Calculated properties

| formula | case | theory | As-In internuclear distance across the new bond in the optimized product structure [Å] | H-As internuclear distance across the new bond in the optimized product structure [Å] |
|---|---|---|---|---|
| clean InAs(110) | reaction AsH3(g) → AsH2* + H* (dissociative adsorption; AsH2 goes to the In atom and H to the As atom) at two bonded surface atoms (bare In and bare As), 1.57 nm² cell | r2SCAN+rVV10 | 2.62 | 1.51 |